Simulation summary

Q: What does Meep, on r2SCAN give for Ti₆N [#162]?
A: The wire-grid polarizer extinction ratio at 193 nm is 15.0 dB and the transmittance of the wire-grid polariser at a wavelength of 193 nm is 28 %.

Q: What does Meep, on r2SCAN give for Ti₃GaC [#221]?
A: The wire-grid polarizer extinction ratio at 193 nm is 16.5 dB and the transmittance of the wire-grid polariser at a wavelength of 193 nm is 34 %.

Task: estimate the Meep, on r2SCAN with the gap of HSE06 result for PbBi₂Te₄ [#166].
Answer: wire-grid polarizer extinction ratio at 193 nm 9.9 dB and transmittance of the wire-grid polariser at a wavelength of 193 nm 23 %

Q: What does Meep, on r2SCAN+D4 give for GeAs₄Se₄ [#164]?
A: The wire-grid polarizer extinction ratio at 193 nm is 8.1 dB and the transmittance of the wire-grid polariser at a wavelength of 193 nm is 24 %.

Task: estimate the Meep, on r2SCAN with the gap of HSE06 result for Sr5Mn5O13 [P4/m].
Answer: wire-grid polarizer extinction ratio at 193 nm 26.6 dB and transmittance of the wire-grid polariser at a wavelength of 193 nm 30 %

Q: What does Meep, on r2SCAN give for La3Pt8Ga3 [C2/m] (gap: HSE06, wavelength: 193, period: 40, width: 12, height: 150)?
A: The wire-grid polarizer extinction ratio at 193 nm is 30.4 dB and the transmittance of the wire-grid polariser at a wavelength of 193 nm is 49 %.

Task: estimate the Meep, on r2SCAN with the gap of HSE06 result for Sr₃MoN₄ [#15].
Answer: wire-grid polarizer extinction ratio at 193 nm 42.1 dB and transmittance of the wire-grid polariser at a wavelength of 193 nm 27 %

Task: estimate the Meep, on r2SCAN result for CoGa₄ [#166].
Answer: wire-grid polarizer extinction ratio at 193 nm 11.2 dB and transmittance of the wire-grid polariser at a wavelength of 193 nm 27 %

Task: estimate the Meep, on r2SCAN result for NdGeH [#63].
Answer: wire-grid polarizer extinction ratio at 193 nm 18.4 dB and transmittance of the wire-grid polariser at a wavelength of 193 nm 29 %

Task: estimate the Meep, on r2SCAN+rVV10 result for BaIn₃Sn₂ [#164].
Answer: wire-grid polarizer extinction ratio at 193 nm 3.6 dB and transmittance of the wire-grid polariser at a wavelength of 193 nm 27 %

Q: What does Meep, on r2SCAN give for YAgGa [#12]?
A: The wire-grid polarizer extinction ratio at 193 nm is 14.6 dB and the transmittance of the wire-grid polariser at a wavelength of 193 nm is 28 %.

Q: What does an index that was given by hand give for Sc₃SbTe₃ [#214] (gap: HSE06, wavelength: 193, period: 100, width: 30, height: 150) (remark: with an index that was given by hand)?
A: The wire-grid polarizer extinction ratio at 193 nm is 18.8 dB, the transmittance of the wire-grid polariser at a wavelength of 193 nm is 27 %, the 193 nm refractive index (RI) of the film is 1.57 and the imaginary part of the film's refractive index at 193 nm is 1.55.